First-principles data

TaMoN (P4/nmm), substitutional Li on the Ta site, site fraction 1/8 by r2SCAN => density of states within about 0.4 eV of the Fermi energy 0.309 states/eV per atom
Ti2ZrMoS8 (C2/m) by HSE06 => density of states within about 0.4 eV of the Fermi energy 0.143 states/eV per atom, DOS spin polarization near E_F 87.64 %, max. atomic spin moment m_s 1.437 Bohr magnetons
TaSn₂ (I4/mcm), substitutional Ga on the Sn site, site fraction 1/16 by LDA => density of states within about 0.4 eV of the Fermi energy 0.527 states/eV per atom
ScZr₄N (P-1), neutral Zr self-interstitial, cell size N_atoms = 36 by PBEsol => density of states within about 0.4 eV of the Fermi energy 0.958 states/eV per atom
WMnPd14 (P4/mmm), neutral W-on-Pd antisite (site 3 of 5), 32-atom cell by PBEsol => density of states within about 0.4 eV of the Fermi energy 0.876 states/eV per atom, DOS spin polarization near E_F 4.62 %, net spin magnetic moment per cell 7.817 Bohr magnetons, max. atomic spin moment m_s 3.831 Bohr magnetons
TiNb₂C₂ (C2/c), substitutional P on the C site, site fraction 1/12 by r2SCAN => density of states within about 0.4 eV of the Fermi energy 0.512 states/eV per atom
Ni₆SiSb (P4/mmm), substitutional Bi on the Si site, site fraction 1/4 by rMS-RPBEl => density of states within about 0.4 eV of the Fermi energy 0.701 states/eV per atom
Ru₂Si (Pnma), substitutional Pb on the Ru site (site 2 of 2), site fraction 1/16 by r2SCAN => density of states within about 0.4 eV of the Fermi energy 0.690 states/eV per atom
PtNi₅Al₆ (Pmmm), neutral O interstitial defect, cell size N_atoms = 24 by SOGGA11 => density of states within about 0.4 eV of the Fermi energy 0.383 states/eV per atom
LaYPo2 (P4/mmm) by r2SCAN+rVV10+SOC => density of states within about 0.4 eV of the Fermi energy 0.688 states/eV per atom
Hf₆PtSe₂ (P31m), substitutional I on the Se site, site fraction 1/12 by PBEsol => density of states within about 0.4 eV of the Fermi energy 0.591 states/eV per atom
MgRuCoGe (F-43m), neutral Ge-on-Ru antisite, cell size N_atoms = 32 by r2SCAN => density of states within about 0.4 eV of the Fermi energy 0.363 states/eV per atom
Ta₂Mo₂S₅Se₃ (P3m1) by r2SCAN+D3(BJ) => density of states within about 0.4 eV of the Fermi energy 0.351 states/eV per atom
ZrNb₂C₃ (Immm) by r2SCAN+SOC => density of states within about 0.4 eV of the Fermi energy 0.304 states/eV per atom
Ru₆Al₅P (Immm) by PBEsol => density of states within about 0.4 eV of the Fermi energy 0.577 states/eV per atom
Hf₂GaAs₃ (P-4m2), substitutional Al on the Ga site, site fraction 1/8 by HSE06 => density of states within about 0.4 eV of the Fermi energy 0.278 states/eV per atom